Calculated properties

Q: What does PET-MAD-S 1.6 (machine-learned potential) give for trigonal SnAlV6 (No. 143)?
A: The formation energy per atom is -0.15 eV/atom.

Q: What does WC give for tetragonal ordered CsSrP0.5As0.5 (No. 99)?
A: The m_e* is 0.22 m_0.

Q: What does PET-MAD-S 1.6 (machine-learned potential) give for cubic Al12Y (No. 225)?
A: The formation energy per atom is 0.32 eV/atom.

Task: estimate the PET-OMat-S (machine-learned potential) result for rhombohedral Ag3K3SbAs (No. 160) (under 1.5 GPa pressure).
Answer: cell volume per atom 28.7 A^3/atom

Q: What does DFT (PBEsol) give for tetragonal SnIn6Ag (No. 123)?
A: The formation energy per atom is 0.03 eV/atom.

Task: estimate the r²SCAN+rVV10 result for tetragonal ordered Sn0.625Ge0.375O (No. 99) (ordered P4mm structure with 33% unlike-atom pairs).
Answer: total energy minus that of the P4mm configuration in which 50% of pairs are unlike 4.533 meV/atom

Task: estimate the HSE06 hybrid DFT result for orthorhombic CoTi (No. 62).
Answer: cell volume per atom 12.9 A^3/atom

Q: What does OFR2 give for tetragonal CoFeSc4 (No. 123)?
A: The density of states N(E) averaged over approximately E_F ± 0.2 eV is 0.499 states/eV per atom, the electron spin polarization in an energy window around E_F is 29.74 % and the largest atomic spin magnetic moment is 0.930 Bohr magnetons.

Task: estimate the rVV10 result for VPtSe2Te2 (P-3m1) (on the lattice of TaPtSe2Te2).
Answer: density of states N(E) averaged over approximately E_F ± 0.2 eV 0.538 states/eV per atom, electron spin polarization in an energy window around E_F 73.52 %, G_VRH 12.81 GPa, Hill-averaged Young's modulus 33.48 GPa, stiffness matrix element C11 86.35 GPa and stiffness matrix element C12 44.38 GPa

Q: What does r2SCAN meta-GGA give for tetragonal Fe2YC2 (No. 139) (remark: without LO-TO splitting)?
A: The highest phonon wavenumber at q = 0 (without LO–TO splitting) is 585 cm^-1.

Q: What does HSE06 hybrid DFT give for Sr2Ca2Sb2Se (I4/mmm)?
A: The m_e* is 0.29 m_0.

Task: estimate the r2SCAN meta-GGA result for rhombohedral Ni2PdGe4 (No. 166).
Answer: cell volume per atom 15.2 A^3/atom

Task: estimate the r2SCAN meta-GGA result for stannite Ag2ZnSiSe4 (I-42m) (-1.5% biaxial strain in the (001) plane, other dimensions held).
Answer: E_strain 4.388 meV/atom and mean in-plane normal stress in the tension-positive convention -1.944 GPa

Q: What does r2SCAN meta-GGA give for monoclinic Al2GaIn3As5P (No. 8)?
A: The cell volume per atom is 25.0 A^3/atom.

Task: estimate the PBEsol+DMFT result for trigonal Pt2ZrVS8 (No. 156) (under 1 GPa pressure).
Answer: largest lasting magnetic moment of any d shell in the paramagnetic regime 1.146 Bohr magnetons, largest instantaneous d-shell moment m_inst 2.003 Bohr magnetons and quasiparticle mass enhancement factor m*/m_b 1.995

Q: What does r2SCAN meta-GGA give for monoclinic Sn2NaYS4 (No. 10)?
A: The average nearest-neighbor distance at the 6-coordinate Na site is 2.866 Å.